Al(N(CH3)2)2(Me-amd) adsorbed on Al-terminated θ-CuAl2(001), Me-amd: N,N'-dimethylacetamidinate by rev-vdW-DF2 (remark: this method missed its lab check) -> adsorption energy (negative if bound) -2.57 eV, formation energy (against Al(s), CH4(g), NH3(g) and H2(g)) 4.14 eV
CH3C(CH)O adsorbed on Ir(111) by RPBE//rev-vdW-DF2 (remark: the same calculation in rev-vdW-DF2 missed its lab check) -> formation energy (against CH4(g), H2O(g) and H2(g)) 3.47 eV
WC [P-6m2], O migration by the interstitial mechanism, in the fastest direction, along [001], under 1 bar each of H2O and H2, as if the solution stayed dilute and no compound formed by PBEsol + harmonic transition-state theory on rescaled r²SCAN geometries and vibrations (remark: not checked against measurements; a lower path may have been missed) -> log10 of the permeability in atoms/(m s) (100 °C) -78.6, log10 of the permeability in atoms/(m s) (400 °C) -34.3, log10 of the permeability in atoms/(m s) (800 °C) -13.7
gaseous SiHBr, name: bromosilylene by ωB97M-V//ωB97X-D3(BJ) (remark: not checked against measurements) -> vertical electron affinity 1.01 eV, adiabatic electron affinity 1.19 eV, anion vertical detachment energy 1.33 eV